| compound | space group | case | experiment | theory | remark | result |
|---|---|---|---|---|---|---|
| RbYHf$_2$O$_6$ | P2$_1$/m | - | - | r²SCAN+rVV10 | - | bulk modulus 182 GPa |
| NiTi(PO4)2 | R3 | element: O | - | r²SCAN+U | - | O vacancy formation energy E$_{vac}$ at the surface 3.89 eV |
| thortveitite-type indium pyrosilicate | - | - | - | HSE06 with spin-orbit coupling where it matters, at 300 K | - | n-type DOS effective mass m$_d$* at the HSE06 level 0.39 m0 |
| cadmium(II) iodide | Ibam | Li$_{\mathrm{Cd}}$ center | - | the study of a defect (r²SCAN+rVV10, against HSE06's band edges, with one trapped carrier's self-interaction removed) | - | E$_{form}$ (mid-gap Fermi level, growth conditions favoring the defect) 0.88 eV |
| B$_4$O$_3$N$_2$ | Cm | - | - | DFT-r2SCAN | - | ρ 2.27 g cm⁻³; signed distance to the hull of all other phases (positive above) 21 meV/atom; cohesive energy of the solid 6.74 eV atom⁻¹ |
| Zr3Ta6PbSnC7 | P-3m1 | - | - | DFT-r2SCAN | - | elongation of the equilibrium crystal shape 1; Wulff shape flatness 22.47; relative area of the most exposed facet family in the Wulff construction 92 %; average surface energy of the equilibrium crystal shape 0.29 J/m²; sphericity (Wulff construction) 0.28 |
| zeta-vanadia | C2/m | - | V2O5 (Pmmn): density = 3.4 g/cm³ (given as relative density) | r²SCAN+U | - | ρ 3.46 g cm⁻³; signed distance to the hull of all other phases (positive above) 30 meV/atom |
| nickel monotelluride | R3m | - | - | DFT-r2SCAN | - | magnetic moment 0.00 μ_B/atom |
| ScAlTe$_3$ | Cmc2$_1$ | - | - | G₀W₀@r²SCAN (with r²SCAN's spin-orbit coupling added) | - | computed lowest direct energy gap at the G0W0 level including spin–orbit interaction 1.71 eV; computed offset of the smallest direct gap above the band gap in G0W0 with SOC 0.00 eV |
| (001)-oriented Pd$_2$GeSb surface | P2$_1$/m | - | - | RPBE | - | DFT-RPBE adsorption energy E$_{ads}$ of C 4.10 eV; ΔE_CH$_3$* (RPBE) 0.89 eV; ΔE_C* − ΔE_CH$_3$* from RPBE 3.21 eV |
| CaY4AgAlBi | Fmmm | - | - | DFT-r2SCAN | - | ΔH$_f$ -0.50 eV atom⁻¹ |
| GaSnF$_7$ | P2$_1$ | - | - | DD-r²SCANH with spin-orbit coupling | - | computed band-gap energy 8.93 eV |
| BaTi$_4$N$_4$ | P$\bar{4}$2m | - | - | DFT-r2SCAN | - | ΔH$_f$ -1.44 eV atom⁻¹ |
| (131)-oriented Sm$_2$HfN$_3$ surface | C2/c | - | - | DFT-r2SCAN | - | r2SCAN E$_{ads}$(NH$_3$, molecular) -0.82 eV |
| Na$_2$PoO$_4$ | Pbcn | - | - | DFT-r2SCAN | - | modulus of rigidity 29 GPa; Young modulus 76 GPa |
| half-Heusler LiMgAs | - | H$_{\mathrm{i}}$ center | - | r²SCAN, against HSE06's band edges | - | defect donor level below the conduction band edge 0.81 eV; defect acceptor level above the valence band edge 1.13 eV; deepest defect level measured from the nearest band edge 0.81 eV; formation energy of H_i⁺ at the VBM 0.95 eV |
| polonium(IV) oxide | Fm$\bar{3}$m | - | - | a search for surface states (r²SCAN) | the crystal distorts in a learned potential | computed extent of unoccupied surface states into the band gap 0.18 eV; computed energy by which filled surface states extend into the bandgap 0.00 eV; computed combined extension of occupied and unoccupied surface states into the gap 0.18 eV |
| ZrTa3S2 | P4/nmm | no spin | - | vdW-DF3-opt2 | - | ρ 11.05 g cm⁻³; total DOS at the Fermi energy 0.475 per eV per atom |
| HgZrO$_3$ | Pnma | - | - | DFT-r2SCAN | - | hydrogenic donor binding energy 1.43 meV; orbit radius of a donor electron in the hydrogenic model 76.2 Å; static dielectric constant for point-charge screening 66.7 |
| TiTaFeCoAs$_2$ | P2$_1$/m | - | - | DFT-r2SCAN | - | ρ 9.83 g cm⁻³; signed distance to the hull of all other phases (positive above) 127 meV/atom; cohesive energy of the solid 5.15 eV atom⁻¹; total DOS at the Fermi energy 0.50 per eV per atom |
| NbW2C3 | P-62m | - | - | DFT-r2SCAN | - | modulus of rigidity 223 GPa; Young modulus 553 GPa |
| delafossite copper scandium oxide | R$\bar{3}$m | N$_{\mathrm{O}}$ center | - | the study of a defect (r²SCAN, along one configuration coordinate) | - | room-temperature spectral width of the acceptor emission 0.45 eV; total Huang-Rhys (HR) factor of the defect centre 6.8 |
| Y3BiO7 | P-1 | (100) surface | - | DFT-r2SCAN | - | γ$_{surf}$ 1.07 J/m² |
| Al$_2$ZrSn$_4$O$_{13}$ | P2/m | - | - | DFT-HSE06 | - | magnetic moment 0.00 μ_B/atom |